Computed values

outward migration of atomic chlorine at the scandium-terminated (010) surface of ScSi, axes c < a < b, 1.7 Cl atoms/nm², from its most stable site 2.15 to 4.3 Å deep to that on the surface / rev-vdW-DF2 (remark: not checked against measurements; metastable, as a structure with a displaced host atom lies over 1 eV lower; the saddle leads to a state with a displaced host atom; not the effective barrier, as the route passes a lower minimum that would trap the atom) / E_TS − E_IS without zero-point energy 1.55 eV
amorphous SiOCN containing 11 atomic percent hydrogen (modeled as Si40O40N18C10H14), reaction Si-C + HBr → Si-Br + H-C of one molecule with one Si-C bond, lowest value found among bonds of this type / rev-vdW-DF2 on r²SCAN+rVV10 geometries (remark: the same calculation in r2SCAN+rVV10 missed its lab check on reaction energies; the glass is a bond-switching model) / net reaction energy E_rxn (reference: molecule in vacuum and empty glass matrix, negative values favorable) -2.18 eV
gas-phase reaction IrHF2 → IrF + HF / transition-state theory on CCSD(T)//PBE0-D3(BJ) (remark: not checked against measurements; the saddle lies below the separated products; spin-orbit coupling is treated only roughly; the program warned about an electronic state) / log10 k∞ (s⁻¹) at 200 °C -5.9 / log10 k∞ (s⁻¹) at 300 °C -2.0 / log10 k∞ (s⁻¹) at 400 °C 0.7
clean Ag(111), ordered monolayer of the carboxylic acid C3H6O2 (R-COOH → RCOO* + ½ H2, R = ethyl), molecular coverage 5.56 nm⁻², 2 per periodic cell / optB88-vdW on rev-vdW-DF2 geometries (remark: not checked against measurements; noisy by about 0.05 eV) / bare-surface work function Φ_0 4.79 eV
hydroxylated rutile SnO2(110) with 4.7 terminal and 4.7 bridging OH groups per nm², reaction O-H* + SnMe(NMe2)3 → O-Sn(NMe2)3* + CH4 (first ligand exchange), A = 1.29 nm² per surface cell / RPBE//r²SCAN+rVV10 (remark: r2SCAN+rVV10 missed its lab check on barriers; a barrierless path may exist; a lower path may exist; charge probably enters the slab's conduction band, so it's sensitive to the k-mesh and method; sensitive to the slab's thickness) / barrier height referenced to the adsorbed state 2.02 eV / maximum uphill energy along the full pathway through desorption, from any state to any later one 2.47 eV
zinc-blende GaP (F-43m), Cd on Ga's site next to Zn on Ga's site, charge -1, spin 1/2, about Cs symmetry, nucleus: Cd with 4 P at 2.48 to 2.55 Å, part of the defect, 2.55 Å from the atom with the most spin / PBEsol on HSE06 geometries (remark: the isotropic part lacks core polarization) / isotropic part of the hyperfine interaction with cadmium-111 45.9 MHz / b(¹¹¹Cd) [A∥ = a + 2b] -23.7 MHz
α-Al2O3, Hf–vacancy defect pair (Hf_Al–Va_Al), charge 0, spin 1, about C1 symmetry, nucleus: Hf with 6 O at 1.90 to 2.25 Å, part of the defect, 3.48 Å from the atom with the most spin / r²SCAN on HSE06 geometries (remark: the isotropic part lacks core polarization) / Hf-177 isotropic HFCC -0.82 MHz / ¹⁷⁷Hf dipolar HFC A_dip (A∥ = A_iso + 2A_dip) 0.05 MHz
amorphous InGaO_x (In/Ga = 1/1), O atom (bonded to 2 In and 1 Ga; 2.84 Å from the defect) at interstitial H (charge -1; as H on metal; nearest metals In at 1.7 Å, Ga at 2.7 Å, In at 2.8 Å, Ga at 2.8 Å and Ga at 3.4 Å) / r²SCAN (remark: such values missed their lab check; a learned potential made the glass; usually not the lowest form at this charge) / ¹⁷O quadrupole coupling C_Q (eQV_zz/h) 6.09 MHz / η (EFG) 0.22
clean Pd(111), surface Pd atom (bonded to 9 Pd, and to O of the adsorbate; level with the adsorbate-free surface's top heavy atom) beside intact adsorbed Mo(CO)6, adsorbed at a surface density of 0.95 × 10¹⁴ per cm² / r²SCAN on r²SCAN+rVV10 geometries (remark: at best metastable, as a reacted form is lower) / Bader effective charge of palladium in the ground state 0.11 e / Bader charge of Pd with the core hole (hole charge included) 0.27 e
SiH2CH3(ads) → SiHCH3(ads) + H(ads) on NiSi(010) (Ni/Si termination, b < a < c) / rev-vdW-DF2 (remark: not checked against measurements; a bond is so stretched that an adsorbate may be little more than its pieces) / surface reaction energy ΔE, each adsorbate in its own cell -0.56 eV
AlN in the flat-layer P6_3/mmc-type hexagonal structure (planarity imposed), with Mg on 16.7% and Zr on 16.7% of cation sites, film constrained in plane to the (0001) net of the wurtzite phase, equibiaxial strain +3%, alloy modeled by one Al32Mg8Zr8N48 SQS / r²SCAN+rVV10 / effective coordination number of N 4.1 / average bond length of N 1.965 Å
BN, recoiling N atom, hexagonal BN structure, bonded to 3 B, 192-atom cell at 0 K, at r2SCAN+rVV10's lattice, kicked along [1 -0.55 -0.45 -0.43], 45° from pointing at a bonded neighbour, on a line that passes 0.6 Å from the N atom 5.0 Å ahead, one trajectory after a recoil of 24.8 eV / r²SCAN molecular dynamics / recoil atom kinetic energy after 2.43 fs 21.09 eV / recoil atom kinetic energy after 3.67 fs 17.91 eV / recoil atom kinetic energy after 5.65 fs 14.80 eV / recoil atom kinetic energy after 7.88 fs 12.50 eV / recoil atom kinetic energy after 12.05 fs 8.24 eV / recoil atom kinetic energy after 17.11 fs 5.34 eV
Co2Si (Pnma, no. 62), random vacancies on the Co sublattice, 9% Co-site defects, equivalent to 6.2 in every 100 lattice sites, spins initialized ferromagnetically / GGA-PBEsol / root mean square deviation (RMSD) of atomic positions from the lattice sites 0.10 Å / ε₁,max over all cells, relative to the perfect crystal at equal volume, ±2 points 1.0 %
aqueous-phase W–O bond scission in the WO3 cluster model WO2(OH)-OWO2OH by HO2⁻ without O–O cleavage in the anion, microsolvated by 3 extra waters, 1 mol/L etchant, metal binds the entering ligand first / ωB97M-V/C-PCM//B3LYP-D4 (remark: this method missed its lab check; the change with temperature is unreliable; the metal has fewer neighbors than in many solids, so may react far more easily than its film; the metal may hold too few waters; ωB97M-V's barriers on metals are below measured ones; forms with a further bridge, which can be much lower, were left out) / decadic logarithm of the Eyring–Polanyi rate per bond in s⁻¹ at 80 °C with etchant at 1 mol dm⁻³ 5.5
the reaction Ti(CH3NCH2)(N(CH3)2)Cl2* → Ti(N(CH3)2)Cl2* + CH3NCH2* on Si/Ti-terminated Ti5Si3(0001) / harmonic transition-state theory on r²SCAN+rVV10//rev-vdW-DF2 (remark: the same calculation in rev-vdW-DF2 missed its lab check on barriers; run without spin, with rev-vdW-DF2's change with spin added; the program warned about an electronic state) / log₁₀ of the forward rate constant k_f (s⁻¹) at 200 °C 11.8 / log₁₀ of the forward rate constant k_f (s⁻¹) at 300 °C 11.9 / log₁₀ of the forward rate constant k_f (s⁻¹) at 400 °C 12.1 / lg(k_rev/s⁻¹) at 300 °C, site-normalised, unit coverages 1.6
amorphous In-Ga-Zn oxide (In:Ga:Zn = 3:2:1), H atom (neighbours Ga at 1.63 Å (which has 3 O), In at 2.02 Å (5 O); nearest O at 2.68 and 2.79 Å) at an O vacancy holding one H (charge +1; as H on metal; the missing O was bonded to 1 In, 2 Ga and 1 Zn; nearest metals Ga at 1.9 Å, In at 2.4 Å, Zn at 2.5 Å, Ga at 2.6 Å and Ga at 3.5 Å) / LAK on r²SCAN geometries (remark: such values missed their lab check, which had only other elements; a learned potential made the glass) / ²H quadrupole coupling constant C_Q 0.082 MHz / η (EFG) 0.12